{"compound": "SnSb2Te4", "space_group": "R-3m", "system": "chromium at the antimony position (CrSb), 1 in 8", "method": "OFR2", "remark": "doubtful: it includes the strain energy of another functional's geometry", "substitution energy [eV]": -0.1}